Task: estimate the PBEsol result for randomly placed interstitial B atoms in hexagonal Ti [P6_3/mmc, no. 194] (c = 3.1/100 per lattice site).
Answer: closest B···B contact 3.32 Å, shortest B–Ti distance 2.11 Å and closest Ti···Ti contact 2.62 Å

Q: What does PBEsol give for randomly placed interstitial B atoms in cubic Al [Fm-3m, no. 225] (c = 2.9/100 per lattice site)?
A: The closest B···B contact is 3.17 Å, the shortest B–Al distance is 2.09 Å and the closest Al···Al contact is 2.70 Å.